NiAs-type CrTe (P63/mmc), +2% uniaxial strain along [11-20]; optB88-vdW; density of states within about 0.2 eV of the Fermi energy: 0.506 states/eV per atom; mean Fermi velocity ⟨vF⟩: 3.676 10⁵ m/s; spin polarisation in the vicinity of the Fermi level: 52.29 %; largest single-site spin moment (m_max): 3.674 μ_B; vs experimental value: unstrained CrTe (NiAs type, P63/mmc): ordered moment = 2.45 μB (for Cr)
PbSi₄CGe₄ (Imm2, #44), biaxially strained by +2% in the (001) plane; DFT-PBE; density of states within about 0.2 eV of the Fermi energy: 0.107 states/eV per atom; strain energy Es: 6.539 meV atom⁻¹; ⟨σ∥⟩ (tension positive): 2.484 GPa
Sc₂ZnSn (P4/mmm, #123); DFT-PBE; density of states within about 0.2 eV of the Fermi energy: 0.616 states/eV per atom; mean Fermi velocity ⟨vF⟩: 3.162 10⁵ m/s
In2Ga2SbBi3 (Pm); DFT-PBEsol (remark: doubtful); density of states within about 0.2 eV of the Fermi energy: 0.279 states/eV per atom
CdZnNI (R3m), on the lattice of MgZnNI; DFT-PBE; density of states within about 0.2 eV of the Fermi energy: 0.122 states/eV per atom
Th₃Al₂ (P4/mbm, #127), (001) biaxial strain, ε∥ = +3%, ε⊥ = 0; DFT-PBEsol; density of states within about 0.2 eV of the Fermi energy: 1.210 states/eV per atom; strain energy Es: 25.27 meV atom⁻¹; ⟨σ∥⟩ (tension positive): 4.795 GPa
PtCoGeSi (Pmc21); AM05; density of states within about 0.2 eV of the Fermi energy: 0.257 states/eV per atom
Re₂Cr (P3̄m1, #164); DFT-PBEsol; density of states within about 0.2 eV of the Fermi energy: 1.066 states/eV per atom
Zr₂PtNi (Amm2, #38); DFT-r2SCAN; density of states within about 0.2 eV of the Fermi energy: 0.515 states/eV per atom; mean Fermi velocity ⟨vF⟩: 3.868 10⁵ m/s
Ti₂CN (P4/mmm, #123), biaxially strained by +1% in the (100) plane; LAK; density of states within about 0.2 eV of the Fermi energy: 0.304 states/eV per atom; mean Fermi velocity ⟨vF⟩: 6.322 10⁵ m/s
A15 V₃Al; SCAN; density of states within about 0.2 eV of the Fermi energy: 1.073 states/eV per atom; spin polarisation in the vicinity of the Fermi level: -32.21 %; largest single-site spin moment (m_max): 0.540 μ_B
Ru₃Rh (R3̄m, #166); BLYP; density of states within about 0.2 eV of the Fermi energy: 1.046 states/eV per atom; mean Fermi velocity ⟨vF⟩: 5.779 10⁵ m/s
ScZnTlC₂ (P4̄m2, #115), at 5 gigapascals; DFT (LDA) (remark: doubtful); density of states within about 0.2 eV of the Fermi energy: 0.139 states/eV per atom
ThPt₂Si₂ (I4/mmm, #139); DFT (LDA); density of states within about 0.2 eV of the Fermi energy: 0.498 states/eV per atom
MgPt (P2₁3, #198), biaxially strained by -0.5% in the (001) plane; DFT-PBE; density of states within about 0.2 eV of the Fermi energy: 0.409 states/eV per atom; strain energy Es: 0.379 meV atom⁻¹; ⟨σ∥⟩ (tension positive): -0.748 GPa
InBiS₂ (P3m1, #156), at 6 gigapascals; DFT (LDA); density of states within about 0.2 eV of the Fermi energy: 0.234 states/eV per atom; mean Fermi velocity ⟨vF⟩: 7.199 10⁵ m/s